Simulation summary

When bare HfO<sub>2</sub>(001) (monoclinic, rearranged, 5.7 HF adsorbed per nm²) (in-plane supercell area: 1.05 nm2) is calculated with r2SCAN+rVV10 (remark: a rebuilt layer, which a real surface needn't reach), the back bonds broken per computational cell is 2.
When F-covered Al(100) at a coverage of 18.9 F atoms/nm², starting from the clean surface (in-plane supercell area: 1.27 nm2) is calculated with r2SCAN+rVV10 (remark: a rebuilt layer, which a real surface needn't reach), the back bonds broken per computational cell is 42.
When the silicon (111) surface, fully hydrogen-terminated with one H per top Si atom, after adsorbing 1.7 HF per nm² (in-plane supercell area: 1.15 nm2) is calculated with r2SCAN+rVV10 (remark: a rebuilt layer, which a real surface needn't reach), the back bonds broken per computational cell is 3.
We ran r2SCAN+rVV10 on an originally pristine α-quartz SiO<sub>2</sub>(0001) siloxane surface that has adsorbed 1.4 HF per square nanometer (in-plane supercell area: 1.44 nm2) (remark: a rebuilt layer, which a real surface needn't reach) and found that its back bonds broken per computational cell is 2.